Calculations on YbCo(OH)2Cl2 in Pm with HSE yield a computed energy band gap of 0.00 eV.
With HSE, we obtain for C22H19CuN3O5S in P1 a largest sphere-integrated Cu moment magnitude of 0.71 Bohr magnetons.
With r2SCAN+U, we obtain for Fe3(AsO4)2(O2)4 in P1 a C44 of 40.0 GPa, a C55 of 21.8 GPa, a C66 of 14.7 GPa, a C14 of -8.5 GPa, a C15 of -9.2 GPa and a C16 of 3.2 GPa.
Calculations on Zr2Ta3Ir in P63/mmc with r²SCAN yield an imaginary dielectric function ε2 (interband only) at 0.5 eV of 57, an imaginary dielectric function ε2 (interband only) at 0.75 eV of 46, an imaginary dielectric function ε2 (interband only) at 1 eV of 43, an imaginary dielectric function ε2 (interband only) at 1.25 eV of 40, an imaginary dielectric function ε2 (interband only) at 1.5 eV of 36 and an imaginary dielectric function ε2 (interband only) at 2 eV of 29.